With transition-state theory on r2SCAN+rVV10, we obtain for the reaction Hf(NMe2)4 → HfC8H24N4(H)* (in which the surface's O-H bond parts, with what it took from the surface in brackets; Hf(NMe2)4 = tetrakis(dimethylamido)hafnium) at a full inhibitor layer of octylphosphonic acid (bound by OctPO3H2 + OH* → PC8H17O3* + H* + H2O; 5.0 per nm²), less one molecule per cell, on amorphous HfO2 with 6.7 OH per nm² (1.19 nm² cell, gas at 10 Pa) (remark: not checked against measurements; from a constrained structure, not a true saddle; one patch of a glass that a learned potential made; the final products' energy is unknown; the reference layer relaxed to a lower form; with estimated vibrations) a log10 of the net rate per site in s⁻¹, ignoring competing reactions (150 °C) of -40.3, a log10 of the net rate per site in s⁻¹, ignoring competing reactions (250 °C) of -33.6 and a log10 of the net rate per site in s⁻¹, ignoring competing reactions (350 °C) of -29.0. Calculations on the reaction Mo(CO)3(cht·H)* + H2 → MoH(CO)3(cht·H)* + H* (with that H on an atom that held the fragment) on methylated amorphous SiO2 (a model of SiOCH), with 2.8 Si-CH3 and 1.4 OH per nm², carrying the product of O-H* + Mo(cht)(CO)3 → O-Mo(CO)3(cht·H)* (lateral cell area 1.45 nm², under 10 Pa of gas) with transition-state theory on rev-vdW-DF2//r2SCAN+rVV10 (remark: not checked against measurements; a higher saddle may lie on the way; one patch of a glass that a learned potential made; the precursor's own reaction is doubtful; the slab may have a lower form; with estimated vibrations) yield a log10 of the rate constant of the reaction from the adsorbed state in s⁻¹ (250 °C) of 0.7.